{"compound": "rhombohedral Nb3V8Pt", "space_group": "R3m, #160", "method": "DFT (r2SCAN)", "absorption of a small sphere in water (400 to 700 nm) [μm²/μm³]": 11, "absorption of a small sphere in water (700 to 1350 nm) [μm²/μm³]": 3.2}
{"compound": "tetragonal CsAlSi", "space_group": "P4/nmm, #129", "method": "r²SCAN+rVV10", "absorption of a small sphere in water (400 to 700 nm) [μm²/μm³]": 6.3, "absorption of a small sphere in water (700 to 1350 nm) [μm²/μm³]": 3.3}
{"compound": "Ta4C2SbP", "space_group": "P-6m2", "method": "DFT (r2SCAN)", "absorption of a small sphere in water (400 to 700 nm) [μm²/μm³]": 13, "absorption of a small sphere in water (700 to 1350 nm) [μm²/μm³]": 4.6}
{"compound": "CaYZn2", "space_group": "P4/mmm", "method": "DFT (r2SCAN)", "absorption of a small sphere in water (400 to 700 nm) [μm²/μm³]": 20, "absorption of a small sphere in water (700 to 1350 nm) [μm²/μm³]": 9.3}
{"compound": "In2SbTe", "space_group": "P4/mmm", "method": "r²SCAN+rVV10", "absorption of a small sphere in water (400 to 700 nm) [μm²/μm³]": 11, "absorption of a small sphere in water (700 to 1350 nm) [μm²/μm³]": 6.7}
{"compound": "hexagonal Rh3Sn", "space_group": "P63/mmc, #194", "method": "DFT (r2SCAN)", "absorption of a small sphere in water (400 to 700 nm) [μm²/μm³]": 12, "absorption of a small sphere in water (700 to 1350 nm) [μm²/μm³]": 3.0}
{"compound": "TaV2Mo3", "space_group": "P4/mmm", "method": "DFT (r2SCAN)", "absorption of a small sphere in water (400 to 700 nm) [μm²/μm³]": 11, "absorption of a small sphere in water (700 to 1350 nm) [μm²/μm³]": 4.2}
{"compound": "Tm5Ge3C", "space_group": "P63/mcm", "method": "DFT (r2SCAN)", "absorption of a small sphere in water (400 to 700 nm) [μm²/μm³]": 15, "absorption of a small sphere in water (700 to 1350 nm) [μm²/μm³]": 6.0}
{"compound": "Y2MgPd3", "space_group": "P-3m1", "method": "DFT (r2SCAN)", "absorption of a small sphere in water (400 to 700 nm) [μm²/μm³]": 37, "absorption of a small sphere in water (700 to 1350 nm) [μm²/μm³]": 3.5}
{"compound": "orthorhombic Sr3Au4Bi4", "space_group": "Immm, #71", "method": "r²SCAN+rVV10", "absorption of a small sphere in water (400 to 700 nm) [μm²/μm³]": 15, "absorption of a small sphere in water (700 to 1350 nm) [μm²/μm³]": 7.8}
{"compound": "NdRuAsO", "space_group": "P4/nmm", "method": "DFT (r2SCAN)", "absorption of a small sphere in water (400 to 700 nm) [μm²/μm³]": 13, "absorption of a small sphere in water (700 to 1350 nm) [μm²/μm³]": 3.3}
{"compound": "tetragonal ScCo8", "space_group": "I4/mmm, #139", "method": "DFT (r2SCAN)", "absorption of a small sphere in water (400 to 700 nm) [μm²/μm³]": 13, "absorption of a small sphere in water (700 to 1350 nm) [μm²/μm³]": 3.7}
{"compound": "LaZn9In2", "space_group": "R-3m", "method": "DFT (r2SCAN)", "absorption of a small sphere in water (400 to 700 nm) [μm²/μm³]": 8.2, "absorption of a small sphere in water (700 to 1350 nm) [μm²/μm³]": 2.1}
{"compound": "orthorhombic Hf4Ni3Pt", "space_group": "Pmm2, #25", "method": "DFT (r2SCAN)", "absorption of a small sphere in water (400 to 700 nm) [μm²/μm³]": 16, "absorption of a small sphere in water (700 to 1350 nm) [μm²/μm³]": 5.0}
{"compound": "cubic Nb6PtAu", "space_group": "Pm-3, #200", "method": "DFT (r2SCAN)", "absorption of a small sphere in water (400 to 700 nm) [μm²/μm³]": 9.7, "absorption of a small sphere in water (700 to 1350 nm) [μm²/μm³]": 2.9}
{"compound": "trigonal CaCo2P2", "space_group": "P-3m1, #164", "method": "DFT (r2SCAN)", "absorption of a small sphere in water (400 to 700 nm) [μm²/μm³]": 23, "absorption of a small sphere in water (700 to 1350 nm) [μm²/μm³]": 7.0}